First-principles data

[DFT (r2SCAN)] CdHgTe2 in P-4m2: theoretical band gap Eg = 0.3 eV
[DFT (PBEsol)] NbReSi in P31m, As-on-Si substitution (AsSi) (6-fold site), site fraction 1/9: density of states N(E) averaged over approximately EF ± 0.4 eV = 0.497 states/eV per atom
[hybrid DFT (HSE06)] MgZn2Se3 in P3m1, neutral antisite Zn on the Mg sublattice (ZnMg), calculated in a cell of 24 atoms: theoretical maximum gap around the Fermi energy = 2.564 eV, theoretical occupied-unoccupied gap = 2.564 eV
[WC] Sn3Ge5Si4 in P3m1, neutral Ge vacancy (site 5 of 5), 36-atom cell, from the pure elements (remark: doubtful: it includes the strain energy of another functional's geometry): defect formation energy = 0.4 eV